When a (11-20)-oriented surface of rhombohedral Ti₂InN [R3m] (4.6 Å film) is calculated with r²SCAN, the nearest-neighbor distance averaged over all atoms is 2.192 angstrom, the extent of the slab's atomic coordinates along the surface normal is 3.260 angstrom and the shortest nearest-neighbor distance is 1.909 angstrom. When a (100)-oriented surface of CrB-type YGe [Cmcm] (4.2 Å film) is calculated with r²SCAN, the nearest-neighbor distance averaged over all atoms is 2.747 angstrom, the extent of the slab's atomic coordinates along the surface normal is 2.299 angstrom and the shortest nearest-neighbor distance is 2.590 angstrom.